Simulation summary

formula	space group	case	functional	remark	result
adsorbed WCl$_6$ on a bare monoclinic ZrO$_2$ ($\bar{1}$11) surface	-	molecular adsorption, coverage 0.75 nm⁻²	r2SCAN+rVV10	at best metastable, as a reacted form is lower in r2SCAN+rVV10; a bond of the surface opens	shortest adsorbate–surface Cl–Zr distance 2.59 angstrom; shortest adsorbate–surface W–O distance 1.84 angstrom; largest W-Cl bond length change upon adsorption 0.336 angstrom
hexagonal Nb$_3$S$_4$ (niobium sulfide)	P6$_3$/m, hexagonal	r2SCAN-optimized geometry	PBEsol + Boltzmann transport with a constant mean free path	not checked against measurements	orbital MR (B ⊥ I, Bλ = 100 T nm, three-axis average) 2.4 %; orbital MR (B ⊥ I, Bλ = 1000 T nm, three-axis average) 76 %; three-axis-averaged longitudinal orbital magnetoresistance at Bλ = 100 T·nm 1.2 %; three-axis-averaged longitudinal orbital magnetoresistance at Bλ = 1000 T·nm 29 %
amorphous In-Ga-Zn-O (In:Ga:Zn = 1:3:2)	-	O atom (bonded to 2 Ga and 1 Zn; 3.41 Å from the defect) at interstitial H (charge -1; as a hydroxyl; nearest metals Zn at 2.2 Å, Ga at 2.5 Å, Ga at 2.7 Å, In at 2.8 Å and Ga at 3.0 Å)	r²SCAN	such values missed their lab check; a learned potential made the glass; it may ionize in a larger cell; metals trap two of the electrons, and in HSE06 such forms are almost never as stable as charge +1; includes a lasting rearrangement of the glass	oxygen-17 quadrupolar coupling C_Q 5.17 MHz; quadrupole asymmetry parameter η 0.14
a free-standing (001) film of 6 cation layers cut from polar orthorhombic (Pca21) Hf0.5Zr0.5O2	-	polar axis c, Hf and Zr in alternate planes, with 1 × (O replaced by N on the positive face and O replaced by F on the negative face) per 26 Å² cell	HSE06 on r2SCAN+rVV10 geometries	not checked against measurements; the k-mesh can miss a band edge	depth of the bulk conduction band minimum below the vacuum level of the positive polar face 3.18 eV; bulk-referenced electron affinity (negative polarization face) 2.62 eV
zircon-type HfSiO$_4$	-	Vac$_\text{O}$, charge +1, spin 1/2, about Cs symmetry, nucleus: Hf with 7 O at 2.02 to 2.26 Å, 3.74 Å from the atom with the most spin	r2SCAN on HSE06 geometries	this charge is never the stable one	local spin population from Voronoi analysis 0.069 electrons
wurtzite AlN with B on 8.33% of the cation sites	-	(0001) film at +3% biaxial strain, one quasi-random Al44B4N48 cell	LDA	not checked against measurements	lattice parameter a 3.137 angstrom; cell parameter c 4.777 angstrom
zincblende Si$_{0.5}$Ge$_{0.5}$	F$\bar{4}$3m, cubic	C$_\text{i}$, an ordered alloy, charge +1, spin 1/2, about C2v symmetry, nucleus: Si with 1 C at 1.84 Å and 3 Ge at 2.38 to 2.52 Å, 1.84 Å from the atom with the most spin, mean of 2 alike	PBEsol on HSE06 geometries	sensitive to the k-mesh	local spin population from Voronoi analysis 0.016 electrons
amorphous In-Ga-Zn-O (In:Ga:Zn = 4:1:1)	-	O atom (neighbours In at 2.09 Å (which has 5 O), In at 2.18 Å (5 O), In at 2.27 Å (5 O), In at 2.41 Å (5 O); 2.61 Å from the defect) at an O vacancy (charge 0; the missing O was bonded to 2 In and 1 Ga; nearest metals In at 1.6 Å, In at 1.8 Å, Ga at 2.8 Å, In at 3.2 Å and In at 3.9 Å)	r2SCAN ΔSCF	not checked against measurements; a learned potential made the glass; includes a lasting rearrangement of the glass	O 1s core-level shift (CLS) from the mean O binding energy in the pristine film 0.06 eV
amorphous HfO$_2$ with 6.7 OH/nm²	-	reaction O-H* + HfI4 → O-HfI3* + HI, 1.19 nm² supercell	HSE06-D3(BJ)//r2SCAN+rVV10	r2SCAN+rVV10 missed its lab check on barriers; one patch of a glass that a learned potential made	activation energy E$_a$ referenced to the adsorbed state 0.82 eV; E$_{TS}$ − E(separated reactants) -2.61 eV
amorphous SiO2 with 4.1 OH per nm²	-	(cyclopentadienyl)tris(dimethylamido)hafnium adsorbed on a full inhibitor layer of acetic acid (bound by AcOH + OH* → C2H3O2* + H2O; 3.4 per nm²), 1.45 nm² cell	optB88-vdW//r2SCAN+rVV10	not checked against measurements; one patch of a glass that a learned potential made; the slab has a lower form	molecular adsorption energy (negative if bound) -1.02 eV
isolated neutral He–Ba atom pair	-	lowest electronic state found, head-on collision, vs. center-of-mass energy	scalar-relativistic LDA	not checked against measurements	turning-point distance for a collision energy of 1 eV 2.004 angstrom; turning-point distance for a collision energy of 3 eV 1.683 angstrom; turning-point distance for a collision energy of 10 eV 1.336 angstrom; turning-point distance for a collision energy of 30 eV 1.014 angstrom; turning-point distance for a collision energy of 100 eV 0.714 angstrom; turning-point distance for a collision energy of 300 eV 0.4865 angstrom
P21/c monoclinic phase of ZrO$_2$ with Er dopants at 6.25% of cation sites and charge-neutralizing O vacancies at 1.56% of sites	-	on a (001) polar-phase template at 0% epitaxial strain, in its own energetically favored orientation, one Zr$_{30}$Er$_2$O$_{63}$ quasirandom configuration	r²SCAN	not checked against measurements	average clamped static dielectric constant 19.7; static κ normal to the film at fixed strain, long axis out-of-plane, 2-fold axis in-plane 16.8; direction-averaged optical permittivity 4.79; lowest principal clamped static permittivity ε^S 16.5; middle principal static relative permittivity at fixed strain 21.0; largest principal static ε$_r$ at constant strain 21.5
breakup of the free negative ion AlF$_2$(NH$_2$)⁻ into AlF(NH$_2$)⁻ and F fragments	-	-	ωB97M-V//ωB97X-D3(BJ)	not checked against measurements	E$_{diss}$ at 0 K 5.48 eV
Mo	Im-3m	Al-Al pair (Al on Mo's site), 108-site supercell	PBEsol on rescaled r2SCAN geometries	not checked against measurements; may not be converged with the k-mesh; only an order of magnitude, with no vibrational entropy	equilibrium log₁₀[c$_{pair}$/(c$_1$ c$_2$)] in dilute solution at 100 °C (c$_1$ and c$_2$ for unpaired atoms, all concentrations per host atom) 1.5; equilibrium log₁₀[c$_{pair}$/(c$_1$ c$_2$)] in dilute solution at 400 °C (c$_1$ and c$_2$ for unpaired atoms, all concentrations per host atom) 1.3
polar orthorhombic (Pca21) HfO$_2$ with Sn on 6.25% of the cation sites	-	biaxially strained (+2%) (001) film, one Hf$_{30}$Sn$_2$O$_{64}$ special quasi-random supercell, monodomain state, direction 1 the long axis and direction 3 the polar axis, with P measured from fluorite	LDA	not checked against measurements	elastic tensor component C$_{44}$ 90 GPa; elastic tensor component C$_{55}$ 77 GPa; elastic tensor component C$_{66}$ 118 GPa
gaseous Pt(O2CH)2	-	name: bis(formato)platinum	ωB97X-D3(BJ)	-	Pt Hirshfeld charge 0.41 e; Hirshfeld charge on each formato ligand -0.20 e
isolated neutral He–Fe atom pair	-	lowest electronic state found, relative to the separated-atom limit	scalar-relativistic Hartree-Fock	not checked against measurements	pair potential V(r) at r = 0.25 Å 757.2 eV; pair potential V(r) at r = 0.3 Å 494.5 eV; pair potential V(r) at r = 0.35 Å 333.8 eV; pair potential V(r) at r = 0.4 Å 232.7 eV; pair potential V(r) at r = 0.45 Å 167.2 eV; pair potential V(r) at r = 0.5 Å 123.7 eV
CaCu5-type LaCu5	P6/mmm	averaged over orientations, single crystal with fully diffuse surfaces	RPBE + a Boltzmann size-effect model	not checked against measurements; its bulk resistivity comes from a calculation that missed its lab check	thin-film resistivity at 295 K and 5 nm thickness 41.1 micro-ohm cm; thin-film resistivity at 295 K and 10 nm thickness 34.4 micro-ohm cm; thin-film resistivity at 295 K and 20 nm thickness 31.1 micro-ohm cm; thin-film resistivity at 295 K and 50 nm thickness 29.2 micro-ohm cm
H-terminated Si(111) with one H per top-layer Si atom	-	etch step Cl2(g) → Cl (on a further Si) + Cl (on a further Si), with the surface's Si-Si and Si-Si parted (the first reaction of Cl2 near the Ge-Si back bond of (*Si)GeCl3), 1.15 nm² surface cell	transition-state theory on r2SCAN+rVV10	this method missed its lab check on barriers; another bond may react more easily	log10 of the rate of passing over the activation barrier in s⁻¹ per available site, gas reactant at 1 Torr, 25 °C -4.9; log10 of the rate of passing over the activation barrier in s⁻¹ per available site, gas reactant at 1 Torr, 250 °C -1.8; log10 of the rate of passing over the activation barrier in s⁻¹ per available site, gas reactant at 1 Torr, 600 °C 0.0; log10(k/s⁻¹) from the adsorbed state at 25 °C 1.0; log10(k/s⁻¹) from the adsorbed state at 250 °C 5.6; log10(k/s⁻¹) from the adsorbed state at 600 °C 8.1
amorphous In-Ga-Zn oxide (In:Ga:Zn = 1:2:1)	-	O atom (bonded to 1 In and 2 Ga; 2.89 Å from the defect) at an O vacancy (charge +2; the missing O was bonded to 2 Ga and 1 Zn; nearest metals Zn at 2.2 Å, Ga at 2.3 Å, Ga at 2.3 Å, Ga at 3.0 Å and Ga at 3.2 Å)	HSE06 on r2SCAN geometries	such values missed their lab check; a learned potential made the glass	oxygen-17 quadrupolar coupling C_Q 6.73 MHz
gas-phase oxygen transfer CoCp(CO) + N2O → CoOCp(CO) + N2	-	-	ωB97M-V//ωB97X-D3(BJ)	this method missed its lab check on activation energies; part of the path wasn't followed, so the barrier may be higher	enthalpy change from the isolated reactants to the transition state of step 2 of 2 on the S = 1 surface at 298 K 37.7 kJ mol⁻¹
aqueous cleavage of the Ge-Si bond of GeH-Si at a corner of a ten-atom cage cut from silicon and capped with H, as on a (111) face, with Si elsewhere (a cluster model of SiGe) by HF	-	explicit solvation by 3 extra waters, 1 molar etchant, direct channel, not via an adduct	PBE0-D3(BJ)/SMD//B3LYP-D4	this method missed its lab check; the change with temperature is unreliable; ωB97M-V's barriers for Ge and SiGe are far above those from measured etch rates	lg(k/s⁻¹) per bond from Eyring theory at 80 °C and c(etchant) = 1 mol/L -16.0
amorphous In-Ga-Zn-O (In:Ga:Zn = 2:1:2)	-	O atom (bonded to 1 In, 1 Ga and 1 Zn at 1.80 to 2.08 Å), quenched sample no. 2, free of defects	LAK on r2SCAN geometries	such values missed their lab check; a learned potential made the glass	oxygen-17 quadrupolar coupling C_Q -5.16 MHz
AlHCl_ads on nickel (111)	-	-	r2SCAN+rVV10//rev-vdW-DF2	the same calculation in rev-vdW-DF2 missed its lab check; some starts fell apart, so it may be short-lived	reaction energy for formation from Al(s) and HCl(g) -2.30 eV
Si DB with two Si and one O nearest neighbours near the interface of Si(001)/SiO$_2$/HfO$_2$:Al	-	interface 4 (lower Si(001) face in contact with SiO$_2$), 0.5 Å into the Si	HSE	one site in one model; this method failed its lab check	energy level above the valence band of silicon for a vertical change of charge state from -1 to 0 0.57 eV; relaxation energy after the vertical transition from charge -1 to 0 0.56 eV; ΔQ (0/-1) 3.2 amu^½ Å
clean (110) facet of W	-	reaction Hf(NMe2)4 → Hf(NMe2)3* + NMe2* (Hf(NMe2)4 = tetrakis(dimethylamido)hafnium) at a full inhibitor layer of 1,3-diisopropylimidazol-2-ylidene (bound by IiPr → C9H15N2* + ½ H2; 1.3 per nm²), 10 Pa gas pressure, 1.48 nm² cell	transition-state theory on r2SCAN+rVV10	not checked against measurements; from a constrained structure, not a true saddle; the top may be a constrained point on the way into the layer; with estimated vibrations	log10 of the pre-exponential factor for the reaction from the adsorbed state in s⁻¹ at 250 °C 8.2; log10 k$_{fwd}$ (k$_{fwd}$ in s⁻¹, adsorbed reactant) at 250 °C 3.7
cubic NiSi$_2$ (nickel silicide)	Fm$\bar{3}$m, cubic	unsupported (111) film with a thickness of 1.24 nm, made, 12 atomic planes, both surfaces ending in Si 0.78 Å above the adjacent Ni plane as cut, ordered F overlayer adsorbed on the upper surface at a coverage of 8 atoms nm⁻²	RPBE on rescaled r2SCAN geometries	this method missed its lab check on elements' work functions	(Φ$_{top}$ + Φ$_{bottom}$)/2 5.42 eV
pseudomorphic Zn on Au(100)	-	3 monolayers	r2SCAN+rVV10	-	work function, φ 4.15 eV; minimum first-layer–substrate Au distance 2.71 angstrom; Bader charge per atom in the first layer 0.33 e; magnitude of the topmost atomic layer's Hirshfeld magnetic moment per atom (spin only) 0.00 μ_B
gas-phase reaction Cu(allyl) → Cu + allyl	-	-	a collision-limit estimate on ωB97M(2)//PBE0-D3(BJ)	not checked against measurements	log10 of the upper-bound first-order rate constant (s⁻¹) in the high-pressure limit at 200 °C -4.9; log10 of the upper-bound first-order rate constant (s⁻¹) in the high-pressure limit at 300 °C -1.3; log10 of the upper-bound first-order rate constant (s⁻¹) in the high-pressure limit at 400 °C 1.2
amorphous TiO$_2$ with 4.1 OH/nm²	-	reaction O-[C5H13O2Si]* + HfCl4 → O-HfCl3* + [C5H13O2Si]Cl* at a full inhibitor layer of trimethoxy(propyl)silane (bound by Si(nPr)(OMe)3 + H* → SiC5H13O2* + CH4O; 2.0 per nm²), 1.46 nm² supercell	HSE06-D3(BJ)//r2SCAN+rVV10	not checked against measurements; one patch of a glass that a learned potential made	final-state energy with products adsorbed, relative to reactants at infinite separation -0.86 eV
the aqueous oxidation of the Ge-H bond of Ge(OH)3-H by peracetic acid	-	3 further explicit waters, etchant at 1 mol/L, multistep oxidation	PBE0-D3(BJ)/SMD//B3LYP-D4	this method missed its lab check; the change with temperature is unreliable; B3LYP-D4 and ωB97M-V disagree, so the saddle may be misplaced; ωB97M-V's barriers for Ge and SiGe are far above those from measured etch rates	lg(k/s⁻¹) per bond from Eyring theory at 80 °C and c(etchant) = 1 mol/L -4.9
gas-phase dissociation Sn(OH)(dmamp)⁺ → Sn(OH)⁺ + dmamp	-	dmamp: 1-dimethylamino-2-methyl-2-propoxo	ωB97M-V//ωB97X-D3(BJ)	not checked against measurements	E$_{diss}$ at 0 K 3.10 eV